Computed values

formula; space group; case; functional; remark; result
In₄SeS₂; R3̄m, #166; -; rVV10; -; heat of formation -0.5 eV per atom
HfPtO₄; C2/m, #12; -; SevenNet-0+D3(BJ) (machine-learned potential); -; lowest optical-branch frequency at the BZ center (negative for an imaginary mode) 67.25 1/cm
Bi₂O₂S (bismuth oxysulfide); Pnnm, #58; -; r²SCAN; -; directionally averaged hole effective mass (harmonic mean) 0.886 mₑ
C₁₆H₈F₄I₂N₂O₂; P1̄, #2; -; HSE06+D3; -; electron effective mass 1.65 mₑ
Cu₂AlInO₄; R3̄m, #166; -; SevenNet-l3i5 (machine-learned potential); -; "C44 27.38 GPa; ν_VRH 0.355; longitudinal sound speed in the polycrystalline material 6.062 km s⁻¹; vt (polycrystal) 2.871 km s⁻¹; ΘD (elastic) 418.1 K"
HfZrO₂Se₂; Pmm2, #25; at 5 GPa; GGA-PBEsol; -; "cell parameter a 3.881 Å; unit cell dimension b 3.889 Å; unit-cell parameter c 7.420 Å; ρ 6.816 g/cm^3; average nearest-neighbor distance 2.192 Å; shortest Se–X distance (X in the first shell) 2.640 Å"
SbOBr (antimony oxybromide); P4/nmm, #129; -; HSE06+D3; -; calculated band gap 2.4 eV
α-Sr₂VO₄; -; -1.5% biaxial strain in the (100) plane, other dimensions held; GGA-PBEsol; -; "near-Fermi-level density of states (DOS, window half-width ≈ 0.2 eV) 0.319 states/eV per atom; spin polarisation of the electronic states near the Fermi level 82.25 %; max. atomic spin moment ms 0.730 Bohr magnetons; elastic strain energy 7.034 meV/atom; average in-plane stress (tensile positive) -5.685 GPa"
MnOs₆Al₅; Cmmm, #65; -; PBEsol+DMFT; -; "highest long-lived on-site d-electron moment in the paramagnetic (PM) phase 2.488 Bohr magnetons; highest instantaneous on-site magnetic moment of the d electrons 2.869 Bohr magnetons"
PbSi₆CGe₆; Cm, #8; +0.5% biaxial strain in the (001) plane; r²SCAN; -; "cell parameter a 16.88 Å; unit cell dimension b 3.863 Å; unit-cell parameter c 9.520 Å; ρ 4.761 g/cm^3; average nearest-neighbor distance 2.292 Å; shortest Si–X distance (X in the first shell) 1.938 Å"
C₁₃H₁₀N₄Te₅; C2, #5; +0.75% biaxial strain in the (010) plane; PET-OMAD-S+D3(BJ) (machine-learned potential); doubtful: it relaxed to a cell whose proportions differ from the given one's by over 8%; volume per atom 14 Å³ per atom
CuSi; Immm, #71; -; GGA-PBEsol; -; volume per atom 14 Å³ per atom